{"compound": "NH3(ads) → NH2(ads) + H(ads) on Ru(0001) at a PhEt precoverage of 1.3 nm⁻²", "system": "1.59 nm² cell, PhEt: ethylbenzene", "method": "harmonic transition-state theory on r²SCAN+rVV10//rev-vdW-DF2", "remark": "the same calculation in rev-vdW-DF2 missed its lab check on clean surfaces' barriers", "log10 of the rate constant of the forward reaction in s⁻¹ at 200 °C": 0.3, "log10 of the rate constant of the forward reaction in s⁻¹ at 300 °C": 2.5, "log10 of the rate constant of the forward reaction in s⁻¹ at 400 °C": 4.1, "log10 kb (s⁻¹ per site, unit coverages) at 300 °C": 0.2, "log10(sr) at 300 °C, with sr the reactive sticking coefficient without blocking by the layer": -4.1}
{"compound": "reaction MoO(Cp)* → MoO* + (Cp)* on Mo(111)", "method": "harmonic transition-state theory on RPBE//rev-vdW-DF2", "log10 of the rate constant of the forward reaction in s⁻¹ at 200 °C": 7.6, "log10 of the rate constant of the forward reaction in s⁻¹ at 300 °C": 8.6, "log10 of the rate constant of the forward reaction in s⁻¹ at 400 °C": 9.3, "log10 kb (s⁻¹ per site, unit coverages) at 300 °C": 6.6}